DFT results

Compound & Case & Theory & Remark & Result \\
\hline
interstitial hydrogen near the interface between HfSiO4 and Si(001) & 0.1 Å into the amorphous HfSiO4 from interface 2, the lower (001) face of Si against HfSiO4, bonded to 2 Si at charge +1, bonded to 1 Si at charge -1 & HSE06 & one site in one model & net spin moment, q = +1 0.00 μ_B; closest-neighbor bond length of the H atom, to Si, charge state +1 1.612 Å; intrinsic atomic orbital (IAO) partial charge of H in charge state +1 -0.13 e \\
single phosphorus atom on a pristine suspended single-layer 1H-WS2 membrane & at the top of the permeation barrier & RPBE-D3(0) on r2SCAN+rVV10 geometries & the spin state depends on the k-mesh & total spin magnetic moment 1 μ_B \\
C on an outer N site in free-standing monolayer WSi2N4 & - & HSE06 & a carrier spreads over the cell; such sites, shapes and spins missed their lab check & total spin magnetization for charge state 0 1 μ_B; nearest-neighbor distance of the C atom (to Si) in the 0 charge state 1.76 Å; Bader charge of the C atom in charge state 0 -2.82 e \\
Mg on Ga's site with added H near the interface of Si3N4 on the polar faces of GaN & 3.2 Å from the Si3N4/Ga-face GaN(0001) interface (interface 1), on the GaN side & HSE06 & one site in one model; its depth differs with its charge & net spin moment, q = 0 0.00 μ_B \\
H interstitial at SiO2/polar Al0.25Ga0.75N interfaces & 0.0 Å into the amorphous SiO2 from interface 2, the N face, (000-1), of Al0.25Ga0.75N against SiO2, bonded to 1 O at charge +1, bonded to 1 N at charge -1 & HSE06 & one site in one model; the H stays a proton, with its electrons on the stack's own atoms & net spin moment, q = -1 0.00 μ_B; closest-neighbor bond length of the H atom, to N, charge state -1 1.025 Å; intrinsic atomic orbital (IAO) partial charge of H in charge state -1 0.33 e \\
O interstitial near the amorphous Al2O3/amorphous In3GaZn2O8 interface & 2.5 Å into the amorphous In3GaZn2O8 from interface 2, bonded to 1 Ga + 2 In + 1 Zn at charge +1, bonded to 3 In + 1 Zn at charge -2 & HSE06 & one site in one model & net spin moment, q = 0 0.00 μ_B; closest-neighbor bond length of the O atom, to Zn, charge state 0 1.942 Å; intrinsic atomic orbital (IAO) partial charge of O in charge state 0 -0.94 e \\
Si dangling bond (backed by two C and one N) with P substituted for the Si, near the interface of nitrided SiO2 on 4H-SiC(11-20) & 4H-SiC side, 0.7 Å from interface no. 1 & HSE06 & one site in one model & net spin moment, q = +1 1 μ_B; closest-neighbor bond length of the P atom, to N, charge state +1 1.677 Å; intrinsic atomic orbital (IAO) partial charge of P in charge state +1 1.11 e; highest Hirshfeld atomic spin density, on P, q = +1 0.52 μ_B \\
interstitial oxygen close to the interface between Al2SiO5 and GaN(0001) & 0.0 Å into the amorphous Al2SiO5 from interface 2, the N face, (000-1), of GaN against Al2SiO5, bonded to 1 Al + 3 Ga at charge +2, bonded to 1 Ga + 2 Si at charge -2 & HSE06 & one site in one model; its depth differs with its charge & net spin moment, q = +1 1 μ_B; closest-neighbor bond length of the O atom, to N, charge state +1 1.351 Å; intrinsic atomic orbital (IAO) partial charge of O in charge state +1 -0.41 e; highest Hirshfeld atomic spin density, on N, q = +1 0.64 μ_B \\